Calculated properties

Calculations on La4SbTe2Se (space group P2/m) (at 600 K) with r2SCAN+rVV10 (remark: metallic, and in good metals electrons carry most of the heat; the lattice part leaves out scattering by electrons, so may be too high) yield a phonon thermal conductivity along the a axis of 6.8 W/(m·K), a κL,b of 7.2 W/(m·K) and a κ_lat (c axis) of 6.8 W/(m·K).
Calculations on 21R-CSi (space group R3m, no. 160) (at 600 K) with r2SCAN meta-GGA yield a phonon thermal conductivity along the a axis of 150 W/(m·K), a κL,b of 150 W/(m·K) and a κ_lat (c axis) of 100 W/(m·K).
Calculations on AlLa3S7Zn (space group P63, no. 173) (at 300 K) with r2SCAN meta-GGA yield a phonon thermal conductivity along the a axis of 1.5 W/(m·K), a κL,b of 1.5 W/(m·K) and a κ_lat (c axis) of 2.3 W/(m·K).
With r2SCAN meta-GGA, we obtain for Ba2CuO6U (space group I4/m, no. 87) (at 300 K) a lattice thermal conductivity of 2.1 W/(m·K), an isotopically pure κph of 2.1 W/(m·K), a phonon thermal conductivity for a grain size of 100 nm of 2.0 W/(m·K), a lattice thermal diffusivity αL of 0.90 mm²/s, an isochoric heat capacity per unit volume of 2.37 MJ/(m³ K) and a heat-capacity-weighted anharmonic phonon linewidth as a percentage of frequency of 3.9.